Computed values

| crystal | case | functional | remark | result |
|---|---|---|---|---|
| RhCl(PF₃)₂* → RhCl(PF₃)* + PF₃* on Rh(111) precovered with 10.2 O atoms/nm² | slab area 1.57 × 10⁻¹⁴ cm² per cell | harmonic transition-state theory on RPBE//rev-vdW-DF2 | the barrier may be too high, as the path starts above the reactants' lowest state; may be too fast, as any rise to the separated fragments isn't counted | log10(k_f/s⁻¹) at 200 °C -4.2; log10(k_f/s⁻¹) at 300 °C -1.3; log10(k_f/s⁻¹) at 400 °C 0.7; log₁₀ of the reaction probability per gas-surface collision at 300 °C, without blocking by the layer -19.8 |
| the reaction Ru(CH3)Cp(CO)2* → Ru(CH3)Cp(CO)* + CO* on Ru(0001) precovered with 1.9 (Cp) per nm² | 1.59 nm² cell | harmonic transition-state theory on r2SCAN+rVV10//rev-vdW-DF2 | the same calculation in rev-vdW-DF2 missed its lab check on clean surfaces' barriers; may be too fast, as any rise to the separated fragments isn't counted | log10(k_f/s⁻¹) at 200 °C 9.9; log10(k_f/s⁻¹) at 300 °C 10.6; log10(k_f/s⁻¹) at 400 °C 11.0; log₁₀ of the reaction probability per gas-surface collision at 300 °C, without blocking by the layer 0.0 |
| the reaction SiH3CH3* → SiH2CH3* + H* on Ru/Si-terminated CsCl-type RuSi(110) precovered with 3.1 PF3 per nm² | 0.97 nm² cell | harmonic transition-state theory on r2SCAN+rVV10//rev-vdW-DF2 | the same calculation in rev-vdW-DF2 missed its lab check on clean surfaces' barriers; it may split as it lands | log10(k_f/s⁻¹) at 200 °C 10.8; log10(k_f/s⁻¹) at 300 °C 11.2; log10(k_f/s⁻¹) at 400 °C 11.5 |
| surface reaction CH₃CH₂CH₂C_ads → CH₃CH₂CHC_ads + H_ads on tetragonal MoSi₂(110) terminated by both Mo and Si atoms | - | harmonic transition-state theory on RPBE//rev-vdW-DF2 | - | log10(k_f/s⁻¹) at 200 °C 8.7; log10(k_f/s⁻¹) at 300 °C 9.6; log10(k_f/s⁻¹) at 400 °C 10.2; log10 of the site-normalized backward rate constant in s⁻¹ at unit coverages, 300 °C 10.5 |
| dissociation of adsorbed CH₃CCHC into adsorbed CH₂CCHC and H on Ir(100) | - | harmonic transition-state theory on optB88-vdW//rev-vdW-DF2 | the same calculation in rev-vdW-DF2 missed its lab check on barriers | log10(k_f/s⁻¹) at 200 °C 5.2; log10(k_f/s⁻¹) at 300 °C 6.5; log10(k_f/s⁻¹) at 400 °C 7.5; log10 of the site-normalized backward rate constant in s⁻¹ at unit coverages, 300 °C 5.4 |
| reaction Mo(CH2CHCH2)Cp(CO)2* + O* → MoCp(CO)2* + CH2CH(CH2)O* on Mo(110) precovered with 4.6 O per nm² | slab area 1.75 × 10⁻¹⁴ cm² per cell | harmonic transition-state theory on r2SCAN+rVV10//rev-vdW-DF2 | the same calculation in rev-vdW-DF2 missed its lab check on clean surfaces' barriers; only an estimate, as no saddle converged; may be too fast, as any rise to the separated fragments isn't counted | lg(k_f/s⁻¹) at 200 °C, site-normalised, unit coverages -8.5; lg(k_f/s⁻¹) at 300 °C, site-normalised, unit coverages -4.6; lg(k_f/s⁻¹) at 400 °C, site-normalised, unit coverages -1.9 |
| the reaction Al(N(CH3)2)3* → Al(N(CH3)2)2* + N(CH3)2* on Al/Cu-terminated θ-CuAl2(101) | - | harmonic transition-state theory on optB88-vdW//rev-vdW-DF2 | the same calculation in rev-vdW-DF2 missed its lab check on barriers | log10(k_f/s⁻¹) at 200 °C 8.2; log10(k_f/s⁻¹) at 300 °C 9.1; log10(k_f/s⁻¹) at 400 °C 9.7; log10 of the site-normalized backward rate constant in s⁻¹ at unit coverages, 300 °C 10.6; log10 of the reactive uptake coefficient per gas-surface collision at T = 300 °C 0.0 |
| reaction SiCl* → Cl* + Si* on Si-terminated NiSi2(111) precovered with 15.6 Si per nm² | slab area 1.15 × 10⁻¹⁴ cm² per cell | harmonic transition-state theory on RPBE//rev-vdW-DF2 | the surface itself rearranges; the barrier may be too high, as the path starts above the reactants' lowest state | log10(k_f/s⁻¹) at 200 °C 2.1; log10(k_f/s⁻¹) at 300 °C 4.0; log10(k_f/s⁻¹) at 400 °C 5.3; log10 of the site-normalized backward rate constant in s⁻¹ at unit coverages, 300 °C 5.9 |
| the reaction Zn(C2H5)2* → Zn(C2H5)* + C2H5* on Ni(111) | - | harmonic transition-state theory on r2SCAN+rVV10//rev-vdW-DF2 | the same calculation in rev-vdW-DF2 missed its lab check on barriers; it probably has a faster way to split; no saddle, as the path falls straight to the products | log10(k_f/s⁻¹) at 200 °C 11.3; log10(k_f/s⁻¹) at 300 °C 11.4; log10(k_f/s⁻¹) at 400 °C 11.5; log10 of the site-normalized backward rate constant in s⁻¹ at unit coverages, 300 °C 4.4; log10 of the reactive uptake coefficient per gas-surface collision at T = 300 °C 0.0 |
| reaction Si2H6* → 2 SiH3* on Si-terminated CoSi2(111) precovered with 3.4 acac per nm² | 1.49 nm² cell, acac: acetylacetonate | harmonic transition-state theory on rev-vdW-DF2 | this method missed its lab check on clean surfaces' barriers; the layer has a lower arrangement that the search missed; the barrier may be too high, as the path starts above the reactants' lowest state; the surface itself rearranges; the layer rearranges into a higher form than its reference, and a lower one may exist; the barrier may be too low, as DFT didn't follow the whole path | log10(k_f/s⁻¹) at 200 °C -5.9; log10(k_f/s⁻¹) at 300 °C -2.9; log10(k_f/s⁻¹) at 400 °C -0.7; log₁₀ of the reaction probability per gas-surface collision at 300 °C, without blocking by the layer -15.7 |
| the reaction CHCHCHCHCO* → CCHCHCHCO* + H* on Pt(111) | - | harmonic transition-state theory on rev-vdW-DF2 | this method missed its lab check on barriers | log10(k_f/s⁻¹) at 200 °C 8.1; log10(k_f/s⁻¹) at 300 °C 9.1; log10(k_f/s⁻¹) at 400 °C 9.7; log10 of the site-normalized backward rate constant in s⁻¹ at unit coverages, 300 °C 7.3 |
| CH₃CHCH₂* → CH₂CHCH₂* + H* on the Al-terminated NiAl(100) surface | - | harmonic transition-state theory on rev-vdW-DF2 | this method missed its lab check on barriers | log10(k_f/s⁻¹) at 200 °C 4.1; log10(k_f/s⁻¹) at 300 °C 5.6; log10(k_f/s⁻¹) at 400 °C 6.7; log10 of the site-normalized backward rate constant in s⁻¹ at unit coverages, 300 °C 2.2; log10 of the reactive uptake coefficient per gas-surface collision at T = 300 °C 0.0 |
| reaction Ru(chd)* → Ru* + chd* on Al/Ru-terminated RuAl(110) | chd: 1,3-cyclohexadiene | harmonic transition-state theory on rev-vdW-DF2 | this method missed its lab check on barriers | log10(k_f/s⁻¹) at 200 °C 3.0; log10(k_f/s⁻¹) at 300 °C 4.6; log10(k_f/s⁻¹) at 400 °C 5.7; log10 of the site-normalized backward rate constant in s⁻¹ at unit coverages, 300 °C 7.1 |
| bond-breaking step that turns adsorbed CH₃CH into adsorbed CH₂CH plus hydrogen adatom on Hf/N-terminated HfN(100) | - | harmonic transition-state theory on RPBE//rev-vdW-DF2 | - | log10(k_f/s⁻¹) at 200 °C 5.8; log10(k_f/s⁻¹) at 300 °C 7.0; log10(k_f/s⁻¹) at 400 °C 7.8; log10 of the site-normalized backward rate constant in s⁻¹ at unit coverages, 300 °C 4.5 |
| reaction SiCH3* + H* → CH4* + Si* on Si/Ti-terminated C54-TiSi2(131) (axes a < b < c) | - | harmonic transition-state theory on rev-vdW-DF2 | this method missed its lab check on barriers | lg(k_f/s⁻¹) at 200 °C, site-normalised, unit coverages -9.2; lg(k_f/s⁻¹) at 300 °C, site-normalised, unit coverages -5.3; lg(k_f/s⁻¹) at 400 °C, site-normalised, unit coverages -2.5; log10 of the site-normalized backward rate constant in s⁻¹ at unit coverages, 300 °C -7.3 |
| reaction Ni(tmeda)Cl2* + H* → Ni(tmeda)Cl* + HCl* on Al-terminated Ni2Al3(10-11) | tmeda: tetramethylethylenediamine | harmonic transition-state theory on rev-vdW-DF2 | this method missed its lab check on barriers; the path may rise further; only an estimate, as no saddle converged | lg(k_f/s⁻¹) at 200 °C, site-normalised, unit coverages -17.2; lg(k_f/s⁻¹) at 300 °C, site-normalised, unit coverages -11.6; lg(k_f/s⁻¹) at 400 °C, site-normalised, unit coverages -7.7; log10 of the site-normalized backward rate constant in s⁻¹ at unit coverages, 300 °C 1.2 |
| the reaction SiCl2N(CH3)2* → N(CH3)2* + SiCl2* on Sc/Si-terminated ScSi(010) (axes c < a < b) | - | harmonic transition-state theory on rev-vdW-DF2 | this method missed its lab check on barriers; further bonds break past the saddle | log10(k_f/s⁻¹) at 200 °C 4.3; log10(k_f/s⁻¹) at 300 °C 5.8; log10(k_f/s⁻¹) at 400 °C 6.9; log10 of the site-normalized backward rate constant in s⁻¹ at unit coverages, 300 °C 3.1 |
| bond-breaking step that turns adsorbed CH₃CHCH₃ into adsorbed CH₃CHCH₂ plus hydrogen adatom on N/Ti-terminated TiN(100) | - | harmonic transition-state theory on rev-vdW-DF2 | this method missed its lab check on barriers | log10(k_f/s⁻¹) at 200 °C 1.7; log10(k_f/s⁻¹) at 300 °C 3.7; log10(k_f/s⁻¹) at 400 °C 5.2; log10 of the site-normalized backward rate constant in s⁻¹ at unit coverages, 300 °C 8.4 |
| step in which adsorbed WO₂(C₂H₅)Cl and adsorbed H react to give adsorbed WO₂Cl and adsorbed C₂H₆ on W(110) | - | harmonic transition-state theory on optB88-vdW//rev-vdW-DF2 | the same calculation in rev-vdW-DF2 missed its lab check on barriers | lg(k_f/s⁻¹) at 200 °C, site-normalised, unit coverages -3.5; lg(k_f/s⁻¹) at 300 °C, site-normalised, unit coverages -0.6; lg(k_f/s⁻¹) at 400 °C, site-normalised, unit coverages 1.5; log10 of the site-normalized backward rate constant in s⁻¹ at unit coverages, 300 °C 0.6 |
| elementary step SiHCl₃* → SiCl₃* + H* on Mo₃Si(110) (Si termination) with PF₃ pre-adsorbed at 3.7 per nm² | slab area 1.35 × 10⁻¹⁴ cm² per cell | harmonic transition-state theory on RPBE//rev-vdW-DF2 | may be too fast, as any rise to the separated fragments isn't counted; the reactant is unbound in this method, so this means little | log10(k_f/s⁻¹) at 200 °C 3.1; log10(k_f/s⁻¹) at 300 °C 4.6; log10(k_f/s⁻¹) at 400 °C 5.7 |
| SiI₃CH₃* → SiI₂CH₃* + I* on the Si-terminated Mo₅Si₃(110) surface | - | harmonic transition-state theory on rev-vdW-DF2 | this method missed its lab check on barriers; DFT didn't follow the whole path | log10(k_f/s⁻¹) at 200 °C 11.2; log10(k_f/s⁻¹) at 300 °C 11.4; log10(k_f/s⁻¹) at 400 °C 11.6; log10 of the site-normalized backward rate constant in s⁻¹ at unit coverages, 300 °C -3.8; log10 of the reactive uptake coefficient per gas-surface collision at T = 300 °C 0.0 |
| TiCl* → Ti* + Cl* on Al-terminated Al₃Ti(110) with 10.7 C/nm² precoverage | slab area 1.4 × 10⁻¹⁴ cm² per cell | harmonic transition-state theory on rev-vdW-DF2 | this method missed its lab check on clean surfaces' barriers; the surface itself rearranges; an adsorbed state may be short-lived; the layer has a lower arrangement that the search missed; may include a further rebuilding of the surface | log10(k_f/s⁻¹) at 200 °C 9.4; log10(k_f/s⁻¹) at 300 °C 9.9; log10(k_f/s⁻¹) at 400 °C 10.3 |
| reaction Al(N(CH3)2)3Cl* → Al(N(CH3)2)2Cl* + N(CH3)2* on Al/Cu-terminated η2-CuAl(001) (axes b < c < a) | - | harmonic transition-state theory on r2SCAN+rVV10//rev-vdW-DF2 | the same calculation in rev-vdW-DF2 missed its lab check on barriers; DFT didn't follow the whole path | log10(k_f/s⁻¹) at 200 °C 3.4; log10(k_f/s⁻¹) at 300 °C 5.2; log10(k_f/s⁻¹) at 400 °C 6.4; log10 of the site-normalized backward rate constant in s⁻¹ at unit coverages, 300 °C 4.4 |
| reaction Hf(cyclo[CCHCHCHCH])Cl3* → HfCl3* + cyclo[CCHCHCHCH]* on Si-terminated HfSi(210) (axes b < c < a) | - | harmonic transition-state theory on rev-vdW-DF2 | this method missed its lab check on barriers; an adsorbate's ring lies on the surface, and has nearly left its metal; the saddle has no imaginary mode on a rigid slab | log10(k_f/s⁻¹) at 200 °C 9.3; log10(k_f/s⁻¹) at 300 °C 9.9; log10(k_f/s⁻¹) at 400 °C 10.3 |